Q: What does PBEsol+DMFT give for a sheet of Hf2Ti2VSe10 (space group C2/m) (1 layer)?
A: The theoretical band gap is 0.00 eV.

Q: What does HSE12s give for an isolated sheet of NbMo4SSe9 (space group Cm, #8) (2L)?
A: The theoretical band gap is 0.00 eV.

Q: What does HISS give for the (100) surface of LaAgOSe (space group P4/nmm) (4.1 Å film)?
A: The theoretical band gap is 2.31 eV.

Task: estimate the r2SCAN+rVV10 result for KBrF6(11-20) (space group R-3m, #166) (slab thickness = 3.8 Å).
Answer: theoretical band gap 3.97 eV